Crystal	Case	Functional	Remark	Ti 2p3/2 core-level shift with respect to the substrate line [eV]
bare TiN (100) substrate	surface Ti atom (bonded to 5 N, and to O of the adsorbate; level with the adsorbate-free surface's top heavy atom; one of 2 alike) beside reacted EtCOOH (split into C3H5O2 (on Ti) and H (on Ti)), coverage = 0.86/nm2	PBEsol ΔSCF on r2SCAN+rVV10 geometries	its lab check passed, but had no case like this; other products may be lower	0.33
pristine C54 TiSi₂(001)	surface Ti atom (bonded to 8 Si, and to O of the adsorbate; 0.1 Å above the adsorbate-free surface's top heavy atom; one of 2 alike) beside intact adsorbed MoO2Cl2, coverage = 0.64/nm2	PBEsol ΔSCF on r2SCAN+rVV10 geometries	its lab check passed, but had no case like this; the thin slab distorts; the surface is metastable, as it has a lower form; partly dissociated, with a bond stretched by over 18%; at best metastable, as a reacted form is lower	0.75
hydroxylated anatase TiO₂(001) at a terminal OH coverage of 4.7 nm⁻²	Ti atom (in C9H21O6Ti; bonded to 3 O, and to 2 O of the surface) of the adsorbed product of the step O-Ti(OiPr)3* + O3 → O-Ti(OiPr)2(OCMe2-OOOH)* (earlier: Ti(OiPr)4 binds at O-H and loses OiPr as iPrOH), coverage = 0.78/nm2	HSE06 ΔSCF on r2SCAN+rVV10 geometries	its lab check passed, but had no case like this; the real surface's full reconstruction is left out; the product may have lower forms; less sure for a transition metal in a compound	-0.96